Formula	Space group	Functional	Remark	Result
LiSc4Ru2	R-3m, #166	GGA-PBEsol	-	D(E) averaged from about 0.2 eV below to about 0.2 eV above E_F 0.691 states/eV per atom; Hill-averaged shear modulus G_H 24.96 GPa; VRH-averaged elastic modulus E 68.84 GPa; elastic constant C11 123.3 GPa; elastic constant C12 71.65 GPa; elastic constant C13 85.93 GPa
La2NiAl4Si2	I4/mmm, #139	GGA-PBEsol	-	D(E) averaged from about 0.2 eV below to about 0.2 eV above E_F 0.576 states/eV per atom
Ta6FeSb2	P-62m, #189	r²SCAN	-	D(E) averaged from about 0.2 eV below to about 0.2 eV above E_F 0.552 states/eV per atom; Hill-averaged shear modulus G_H 74.36 GPa; VRH-averaged elastic modulus E 198.0 GPa; elastic constant C11 311.4 GPa; elastic constant C12 161.2 GPa; elastic constant C13 139.5 GPa
Hf2VCr2N5	R3m, #160	r²SCAN	doubtful	D(E) averaged from about 0.2 eV below to about 0.2 eV above E_F 0.315 states/eV per atom; spin polarization near E_F -84.94 %; maximum local spin moment 2.313 Bohr magnetons